MgZnCd4S2Se4 in Cm, no. 8 / DFT-HSE06 / average distance between Zn and its 4 nearest neighbours: 2.484 Å / average distance between Cd and its 4 nearest neighbours: 2.621 Å
Mg3ZnSi4N8 in C2 / DFT-HSE06 / average distance between Zn and its 4 nearest neighbours: 2.075 Å / average distance between Mg and its 4 nearest neighbours: 2.080 Å